Computed values

Crystal  Symmetry  Functional  Remark  Result  experiment
Bi₂Sb₂SeSTe₄  Cm  MACE-MPA-0 (machine-learned potential)  -  shear modulus (Hill average) 10.08 GPa; Young's modulus (Hill average) 24.62 GPa; highest zone-centre vibration of the computed cell 188.2 cm⁻¹; energy of mixing from BiSbSeTe2 and BiSbSTe2 in the Cm structure 2.311 meV/atom; Poisson's ratio (Hill average) 0.222; longitudinal speed of sound in a polycrystal 2.106 km/s  -
NaLiAl₂Si₄O₁₂  C2  SevenNet-0 (machine-learned potential)  -  shear modulus (Hill average) 72.36 GPa; Young's modulus (Hill average) 180.8 GPa; highest zone-centre vibration of the computed cell 1053 cm⁻¹; energy of mixing from NaAlSi2O6 and LiAlSi2O6 in the C2/c structure 5.314 meV/atom; Poisson's ratio (Hill average) 0.249; longitudinal speed of sound in a polycrystal 8.305 km/s  -
Hf2TiCN2  Imm2  PET-OMat-S (machine-learned potential)  -  shear modulus (Hill average) 157.0 GPa; Young's modulus (Hill average) 388.2 GPa; Poisson's ratio (Hill average) 0.236; longitudinal speed of sound in a polycrystal 6.469 km/s; transverse speed of sound in a polycrystal 3.802 km/s; elastic Debye temperature 558.5 K  -
InAlO₃  Cm  SevenNet-0 (machine-learned potential)  -  shear modulus (Hill average) 35.70 GPa; Young's modulus (Hill average) 95.32 GPa; highest zone-centre vibration of the computed cell 698.2 cm⁻¹; Poisson's ratio (Hill average) 0.335; longitudinal speed of sound in a polycrystal 5.197 km/s; transverse speed of sound in a polycrystal 2.589 km/s  -
In₂Ga₄AsP₅  Cm  SevenNet-l3i5 (machine-learned potential)  -  shear modulus (Hill average) 36.28 GPa; Young's modulus (Hill average) 91.01 GPa; highest zone-centre vibration of the computed cell 339.4 cm⁻¹; energy of mixing from InGa2P3 and InGa2As3 in the Cm structure 2.618 meV/atom; Poisson's ratio (Hill average) 0.254; Vickers hardness (empirical estimate) 5.479 GPa  -
IrRh₂Co₉  P6̄2m  PET-OMat-S (machine-learned potential)  -  shear modulus (Hill average) 106.2 GPa; Young's modulus (Hill average) 268.2 GPa; highest zone-centre vibration of the computed cell 277.6 cm⁻¹; energy of mixing from IrCo3 and RhCo3 in the P-6m2 structure -3.870 meV/atom; Poisson's ratio (Hill average) 0.263; longitudinal speed of sound in a polycrystal 5.535 km/s  -
SiSn  F-43m  GFN1-xTB (tight binding)  -  shear modulus (Hill average) 23.90 GPa; Young's modulus (Hill average) 63.75 GPa; elastic constant C11 85.69 GPa; elastic constant C12 52.89 GPa; elastic constant C44 30.77 GPa; Poisson's ratio (Hill average) 0.334  -
Mg₄Zn₄Te₅Se₃  Pm  PET-OMat-S+D3(BJ) (machine-learned potential)  -  shear modulus (Hill average) 14.41 GPa; Young's modulus (Hill average) 39.10 GPa; highest zone-centre vibration of the computed cell 317.4 cm⁻¹; energy of mixing from MgZnSe2 and MgZnTe2 in the P3m1 structure 30.47 meV/atom  -
W₃Ti₅Si₆Ge₂  Pmm2  PET-OMAD-S (machine-learned potential)  -  shear modulus (Hill average) 62.74 GPa; Young's modulus (Hill average) 167.1 GPa; Poisson's ratio (Hill average) 0.331  -
CaMgRh₄O₈  F4̄3m  SevenNet-0 (machine-learned potential)  -  shear modulus (Hill average) 16.55 GPa; Young's modulus (Hill average) 47.94 GPa; highest zone-centre vibration of the computed cell 584.1 cm⁻¹; energy of mixing from MgRh2O4 and CaRh2O4 in the Fd-3m structure 15.47 meV/atom  -
Al₂CTe  R3m  PBEsol  -  shear modulus (Hill average) 32.16 GPa; Young's modulus (Hill average) 83.18 GPa; elastic constant C11 133.4 GPa; elastic constant C12 34.47 GPa; elastic constant C13 36.55 GPa; elastic constant C33 121.5 GPa  -
Ru2CoNiAl4  Cmmm  PET-OMat-S (machine-learned potential)  -  shear modulus (Hill average) 98.85 GPa; Young's modulus (Hill average) 249.5 GPa; Poisson's ratio (Hill average) 0.262  -
Fe₂SeTe  P6̄m2  PET-OMat-S (machine-learned potential)  -  shear modulus (Hill average) 16.51 GPa; Young's modulus (Hill average) 45.35 GPa; elastic constant C11 110.8 GPa; elastic constant C12 76.00 GPa; elastic constant C13 39.10 GPa; elastic constant C33 59.57 GPa  -
PbSn₄  I4̄m2  PET-MAD-S 1.6 (machine-learned potential)  -  shear modulus (Hill average) 16.24 GPa; Young's modulus (Hill average) 42.46 GPa; elastic constant C11 62.53 GPa; elastic constant C12 18.64 GPa; elastic constant C13 29.59 GPa; elastic constant C33 49.76 GPa  -
HfTaNbC3  I4mm  PET-MAD-S 1.6 (machine-learned potential)  -  shear modulus (Hill average) 163.8 GPa; Young's modulus (Hill average) 403.2 GPa; elastic constant C11 468.7 GPa; elastic constant C12 209.7 GPa; elastic constant C13 75.93 GPa; elastic constant C33 590.2 GPa  -
La₄ScAlLu₂O₁₂  Cm  SevenNet-l3i5+D3(BJ) (machine-learned potential)  -  shear modulus (Hill average) 52.89 GPa; Young's modulus (Hill average) 140.3 GPa; highest zone-centre vibration of the computed cell 652.5 cm⁻¹  -
B1 YN  -  r2SCAN  -  shear modulus (Hill average) 128.5 GPa; Young's modulus (Hill average) 307.9 GPa; elastic constant C11 335.3 GPa; elastic constant C12 87.55 GPa; elastic constant C44 131.7 GPa; Poisson's ratio (Hill average) 0.198  -
Cd₂Al₃GaSe₈  C2  PET-OMat-S+D3(BJ) (machine-learned potential)  -  shear modulus (Hill average) 20.66 GPa; Young's modulus (Hill average) 52.56 GPa; highest zone-centre vibration of the computed cell 386.6 cm⁻¹; energy of mixing from CdGa2Se4 and CdAl2Se4 in the I-4 structure -0.041 meV/atom; Poisson's ratio (Hill average) 0.272; longitudinal speed of sound in a polycrystal 3.743 km/s  -
PtCu5  C2/m  MEAM (force field)  -  shear modulus (Hill average) 49.22 GPa; Young's modulus (Hill average) 133.5 GPa; Poisson's ratio (Hill average) 0.356; longitudinal speed of sound in a polycrystal 4.399 km/s; transverse speed of sound in a polycrystal 2.079 km/s; elastic Debye temperature 300.4 K  -
Cs2SnGeBr6  P4/mmm  PET-OMat-S (machine-learned potential)  -  shear modulus (Hill average) 9.99 GPa; Young's modulus (Hill average) 25.83 GPa; elastic constant C11 45.22 GPa; elastic constant C12 8.37 GPa; elastic constant C13 8.53 GPa; elastic constant C33 44.95 GPa  -
InGaSeTe  R3m  PBE+D3(BJ)  -  shear modulus (Hill average) 16.47 GPa; Young's modulus (Hill average) 41.09 GPa; elastic constant C11 69.42 GPa; elastic constant C12 19.30 GPa  -
zinc-blende GaAs  F4̄3m  PET-OMAD-S (machine-learned potential)  -  shear modulus (Hill average) 37.52 GPa; Young's modulus (Hill average) 94.08 GPa; elastic constant C11 97.14 GPa; elastic constant C12 46.93 GPa; elastic constant C44 49.12 GPa  shear modulus 48.7 GPa, Young's modulus 116 GPa, C11 118.1 GPa (zincblende, single crystal, pure), C12 53.76 GPa (300 K), C44 59 GPa (zincblende)
HfWN2  P-6m2  PET-OMAD-S (machine-learned potential)  -  shear modulus (Hill average) 187.4 GPa; Young's modulus (Hill average) 463.1 GPa; elastic constant C11 559.4 GPa; elastic constant C12 134.0 GPa; elastic constant C13 165.0 GPa; elastic constant C33 580.2 GPa  -
CdCoC₂O₆  R3̄  PET-OMat-S (machine-learned potential)  -  shear modulus (Hill average) 41.87 GPa; Young's modulus (Hill average) 110.5 GPa; highest zone-centre vibration of the computed cell 1364 cm⁻¹; energy of mixing from CdCO3 and CoCO3 in the R-3c structure -1.823 meV/atom; Poisson's ratio (Hill average) 0.320; longitudinal speed of sound in a polycrystal 5.943 km/s  -
AgBiPCl  R3m  PET-MAD-S 1.6+D3(BJ) (machine-learned potential)  -  shear modulus (Hill average) 7.83 GPa; Young's modulus (Hill average) 22.35 GPa; elastic constant C11 74.60 GPa; elastic constant C12 42.83 GPa; elastic constant C13 45.14 GPa; elastic constant C33 52.89 GPa  -
Y₂Sc₃InN₆  Pm  PET-MAD-S 1.6 (machine-learned potential)  -  shear modulus (Hill average) 60.57 GPa; Young's modulus (Hill average) 159.2 GPa; highest zone-centre vibration of the computed cell 600.4 cm⁻¹; energy of mixing from YSc2N3 and YIn2N3 in the Cmcm structure -4.093 meV/atom  -
CoAg₃  Pm3̄m  EAM (force field)  -  shear modulus (Hill average) 46.60 GPa; Young's modulus (Hill average) 124.5 GPa; highest zone-centre vibration of the computed cell 200.4 cm⁻¹; energy of mixing from Ag and Co in the Fm-3m structure 133.6 meV/atom; Poisson's ratio (Hill average) 0.336; longitudinal speed of sound in a polycrystal 4.305 km/s  -
WMoN₂  Pmm2  PET-OMat-S (machine-learned potential)  -  shear modulus (Hill average) 133.5 GPa; Young's modulus (Hill average) 355.6 GPa  -
antiperovskite Sr3PbO  Pm-3m  PBE+D3(BJ)  doubtful  shear modulus (Hill average) 36.08 GPa; Young's modulus (Hill average) 85.39 GPa; elastic constant C11 86.81 GPa; elastic constant C12 23.98 GPa; elastic constant C44 39.58 GPa; Poisson's ratio (Hill average) 0.183  -
B₆P₅N  P31m  MACE-MPA-0 (machine-learned potential)  -  shear modulus (Hill average) 96.45 GPa; Young's modulus (Hill average) 239.6 GPa; highest zone-centre vibration of the computed cell 557.9 cm⁻¹; energy of mixing from BN and BP in the P63mc structure 211.5 meV/atom; Poisson's ratio (Hill average) 0.242; Vickers hardness (empirical estimate) 14.56 GPa  -
SrEuSi₂Ge₂  Imm2  PET-OMat-S (machine-learned potential)  -  shear modulus (Hill average) 21.48 GPa; Young's modulus (Hill average) 56.51 GPa; highest zone-centre vibration of the computed cell 365.0 cm⁻¹; energy of mixing from SrEuGe4 and SrEuSi4 in the I-4m2 structure 24.19 meV/atom; Poisson's ratio (Hill average) 0.315; longitudinal speed of sound in a polycrystal 3.911 km/s  -
InAlSb₂  P4̄m2  LDA  -  shear modulus (Hill average) 26.99 GPa; Young's modulus (Hill average) 68.97 GPa; elastic constant C11 93.10 GPa; elastic constant C12 23.50 GPa; elastic constant C13 39.10 GPa; elastic constant C33 75.23 GPa  -